Computed values

PBEsol ΔSCF on r2SCAN+rVV10 geometries run on pristine MgO (100) facet, Al atom (bonded to O and 2 C, and to O of the surface) of intact adsorbed AlMe2(OiPr), surface concentration Γ = 0.71 nm⁻² (remark: not checked against measurements) finished: core-level Al 2p3/2 binding-energy shift (relative to Al bonded to O and 2 C in gaseous AlMe2(OiPr)) = -2.18 eV
r2SCAN ΔSCF on r2SCAN+rVV10 geometries run on hydroxylated anatase TiO2(001), with 4.7 terminal OH per nm², Al atom (bonded to 3 C, and to O of the surface) of intact adsorbed AlMe3, coverage 0.78 per nm² (remark: not checked against measurements; the real surface's full reconstruction is left out; at best metastable, as a reacted form is lower) finished: core-level Al 2p3/2 binding-energy shift (relative to Al bonded to 3 C in gaseous AlMe3) = -1.96 eV, initial-state part of the Al 2p3/2 shift (relative to Al bonded to 3 C in gaseous AlMe3) = -0.62 eV, final-state (screening) part of the Al 2p3/2 shift (relative to Al bonded to 3 C in gaseous AlMe3) = -1.34 eV
HSE06 ΔSCF on r2SCAN+rVV10 geometries run on bare AlN(10-10), surface Al atom (bonded to 3 N, and to O of the adsorbate; level with the adsorbate-free surface's top heavy atom; Al-N 1.87 to 1.90 Å, Al-adsorbate O 1.88 Å; one of 3 alike) beside intact adsorbed W(CO)6, coverage 1.08 per nm² (remark: its lab check passed, but had no case like this; at best metastable, as a reacted form is lower; a bond of the surface opens) finished: core-level Al 2p3/2 binding-energy shift (relative to the substrate's own line) = 1.37 eV
PBEsol ΔSCF on r2SCAN+rVV10 geometries run on hydroxylated α-Al2O3(1-102) substrate with 4.1 × 10¹⁴ terminal and 4.1 × 10¹⁴ bridging OH groups per cm², surface Al atom (bonded to 5 O, and to O of the adsorbate; 1.6 Å below the adsorbate-free surface's top heavy atom) beside intact adsorbed EtOH, surface concentration Γ = 0.82 nm⁻² finished: core-level Al 2p3/2 binding-energy shift (relative to the substrate's own line) = 0.26 eV
r2SCAN ΔSCF on r2SCAN+rVV10 geometries run on pristine RuAl (110) facet, surface Al atom (bonded to 6 Ru and 2 Al, and to Ru of the adsorbate; 0.1 Å below the adsorbate-free surface's top heavy atom; one of 2 alike) beside intact adsorbed RuCp2, surface concentration Γ = 1.00 nm⁻² (remark: its lab check passed, but had no case like this; partly dissociated, with a bond stretched by over 18%; at best metastable, as a reacted form is lower) finished: core-level Al 2p3/2 binding-energy shift (relative to the substrate's own line) = 0.09 eV, initial-state part of the Al 2p3/2 shift (relative to the substrate's own line) = 0.23 eV, final-state (screening) part of the Al 2p3/2 shift (relative to the substrate's own line) = -0.14 eV
RPBE ΔSCF on r2SCAN+rVV10 geometries run on bare Co(0001) surface, Al atom (bonded to C and Cl, and to 3 Co of the surface) of intact adsorbed AlMe2Cl, surface concentration Γ = 1.19 nm⁻² (remark: not checked against measurements; partly dissociated, with a bond stretched by over 18%; at best metastable, as a reacted form is lower) finished: core-level Al 2p3/2 binding-energy shift (relative to Al bonded to 2 C and Cl in gaseous AlMe2Cl, after adding the adsorbate-free surface's work function) = -2.41 eV
r2SCAN ΔSCF on r2SCAN+rVV10 geometries run on bare Rh(111), Al atom (in C2H6Al; bonded to 2 C, and to 3 Rh of the surface) of the adsorbed product of the step AlMe3 → AlMe2* + Me*, coverage 1.01 per nm² (remark: not checked against measurements; the product may have lower forms) finished: core-level Al 2p3/2 binding-energy shift (relative to Al bonded to 3 C in gaseous AlMe3, after adding the adsorbate-free surface's work function) = -1.65 eV, initial-state part of the Al 2p3/2 shift (relative to Al bonded to 3 C in gaseous AlMe3, after adding the adsorbate-free surface's work function) = 1.54 eV, final-state (screening) part of the Al 2p3/2 shift (relative to Al bonded to 3 C in gaseous AlMe3, after adding the adsorbate-free surface's work function) = -3.19 eV
PBEsol ΔSCF on r2SCAN+rVV10 geometries run on bare Cu(111), Al atom (bonded to 3 Cl, and to 3 Cu of the surface) of intact adsorbed Al2Cl6, coverage 1.14 per nm² (remark: not checked against measurements; partly dissociated, with a bond stretched by over 18%; at best metastable, as a reacted form is lower) finished: core-level Al 2p3/2 binding-energy shift (relative to Al bonded to 4 Cl in gaseous Al2Cl6, after adding the adsorbate-free surface's work function) = -3.45 eV
PBEsol ΔSCF on r2SCAN+rVV10 geometries run on bare, unpassivated (001) surface of the monoclinic polymorph of HfO2, Al atom (in C4H10AlO; bonded to O and C, and to 2 O of the surface) of reacted AlMe2(OiPr) (split into C4H10AlO (on Hf and O) and CH3 (on Hf)), surface concentration Γ = 0.95 nm⁻² (remark: not checked against measurements; the surface is metastable, as it has a lower form; other products may be lower) finished: core-level Al 2p3/2 binding-energy shift (relative to Al bonded to O and 2 C in gaseous AlMe2(OiPr)) = -0.29 eV
PBEsol ΔSCF on r2SCAN+rVV10 geometries run on (2×2)-O_fcc/Ir(111) at θ_O = 0.25, Al atom (bonded to 3 N, and to O of the surface) of intact adsorbed Al(NMe2)3, surface concentration Γ = 0.98 nm⁻² (remark: not checked against measurements) finished: core-level Al 2p3/2 binding-energy shift (relative to Al bonded to 3 N in gaseous Al(NMe2)3, after adding the adsorbate-free surface's work function) = 0.30 eV
HSE06 ΔSCF on r2SCAN+rVV10 geometries run on pristine GaAs (110) facet, Al atom (bonded to 3 C, and to As of the surface) of intact adsorbed AlMe3, surface concentration Γ = 0.74 nm⁻² (remark: not checked against measurements) finished: core-level Al 2p3/2 binding-energy shift (relative to Al bonded to 3 C in gaseous AlMe3) = -1.17 eV
HSE06 ΔSCF on r2SCAN+rVV10 geometries run on hydroxylated hexagonal La2O3(0001), with 10.0 OH per nm², Al atom (in C2H5Al; bonded to C, and to 3 O of the surface) of the adsorbed product of the step O-H* + O-AlEt2* → (O)2AlEt* + C2H6 (earlier: AlEt3 monomer binds at O-H and loses Et as C2H6), coverage 0.83 per nm² (remark: not checked against measurements; one of several forms of this termination; the surface is metastable, as it has a lower form; the product may have lower forms; a little less sure, as it converged slowly) finished: core-level Al 2p3/2 binding-energy shift (relative to Al bonded to 3 C in gaseous AlEt3) = -2.83 eV
r2SCAN ΔSCF on r2SCAN+rVV10 geometries run on silicon (100) surface in the 2×1 reconstruction with one bromine atom bonded to each dimer atom, Al atom (in C2H6Al; bonded to 2 C, and to Br of the surface) of reacted AlMe3 (split into C2H6AlBr (with Br from the slab, with no bond to the surface) and CH3 (on Si)), surface concentration Γ = 0.85 nm⁻² (remark: not checked against measurements; other products may be lower) finished: core-level Al 2p3/2 binding-energy shift (relative to Al bonded to 3 C in gaseous AlMe3) = -0.16 eV, initial-state part of the Al 2p3/2 shift (relative to Al bonded to 3 C in gaseous AlMe3) = 1.26 eV, final-state (screening) part of the Al 2p3/2 shift (relative to Al bonded to 3 C in gaseous AlMe3) = -1.42 eV